- Rb2GeF2Cl4 (space group C2/m): AM05 mean electron effective mass 0.86 m_e
- TiSi5Mo2Ru4 (space group I4/mmm, tetragonal): LDA density of states within about 0.4 eV of the Fermi level 0.499 states/eV per atom